First-principles data

Calculations on Rb2Na2Ag2SbP [Pm] with HSE06 hybrid DFT yield a calculated direct band gap of 1.718 eV and a median ħω of optical transitions of 3.583 eV.